Calculations on V7Se8 [P-3m1] with r2SCAN+D4 yield a shear modulus of 56 GPa and a Young's modulus of 137 GPa.

With DFT (r2SCAN), we obtain for Ca2NiSi3 [Fmmm] a volume of 19.9 Å³/atom.